Rh4Zr4SbAs3 [P-43m] by GGA-PBEsol → hole mass (harmonic mean over directions) 0.384 m_e, shear modulus (Hill average) 64.90 GPa, Young's modulus (Hill average) 171.5 GPa, highest zone-centre vibration of the computed cell 247.5 cm⁻¹, energy of mixing from ZrRhSb and ZrRhAs in the F-43m structure 16.96 meV/atom, Poisson's ratio (Hill average) 0.321
Mn2CdBr6 [P-31m], sheet, number of layers: 2 by rVV10 (remark: doubtful) → hole mass (harmonic mean over directions) 1.161 m_e
Ba8SbAs3H4 [I4mm] by r²SCAN → hole mass (harmonic mean over directions) 0.431 m_e, energy of mixing from Ba2SbH and Ba2AsH in the P4/nmm structure 6.396 meV/atom
CrS2 [R3m], sheet, 3 layers by HSE06+D3 (remark: doubtful) → hole mass (harmonic mean over directions) 2.291 m_e
CdCu2SiS4 [I-42m] by WC → hole mass (harmonic mean over directions) 0.520 m_e
bismuth scandate [R3c] by r²SCAN → hole mass (harmonic mean over directions) 1.843 m_e
Al2InB2As5 [Cm] by r2SCAN+SOC → hole mass (harmonic mean over directions) 0.229 m_e
Ge6TeSeS4 [Cm] by rev-vdW-DF2 (remark: doubtful) → hole mass (harmonic mean over directions) 0.170 m_e
GaIn3S6 [P1] by r²SCAN (remark: doubtful) → hole mass (harmonic mean over directions) 0.886 m_e
Bi4Mg2CaSrCs4 [I-42m] by r²SCAN → hole mass (harmonic mean over directions) 0.809 m_e, energy of mixing from Cs2SrMgBi2 and Cs2CaMgBi2 in the P-4m2 structure 0.810 meV/atom
MnPbMg2O6 [R3] by HLE16 (remark: doubtful) → hole mass (harmonic mean over directions) 3.446 m_e
GaPtZrLi [F-43m] by WC (remark: doubtful) → hole mass (harmonic mean over directions) 0.731 m_e